Simulation summary

Formula; Case; Theory; Remark; Solute segregation energy with respect to the most stable solute site in bulk Mo (negative for attraction) [eV]
interstitial O at the asymmetric 40.5° grain boundary (5 -14 3)/(-5 -13 6) (Σ23) in bcc Mo; site ranked 82 of 86 from the most stable by a learned potential, 0.66 solute atoms per nm²; r²SCAN; not checked against measurements; -0.32